DFT results

| formula | system | method | remark | momentum-transfer cross section (at 100 eV) [Å²] | momentum-transfer cross section (at 300 eV) [Å²] | momentum-transfer cross section (at 1000 eV) [Å²] | momentum-transfer cross section (at 3000 eV) [Å²] |
|---|---|---|---|---|---|---|---|
| isolated neutral He–S atom pair | lowest electronic state found, classical scattering, repulsive part of the potential, vs. center-of-mass energy | scalar-relativistic Hartree-Fock | not checked against measurements | 1.09 | 0.523 | 0.166 | 0.0479 |